{"formula": "face-centered cubic cobalt metal", "xc": "optB88-vdW", "magnetic moment per atom [Bohr magnetons per atom]": 1.61, "expt.": "saturation moment per atom = 1.7 μB (close-packed cubic)"}
{"formula": "intermetallic PtNi2", "sg": "Immm", "case": "(001) surface, slab thickness = 7.7 Å", "xc": "DFT (PBE)", "vacuum work function [eV]": 3.99}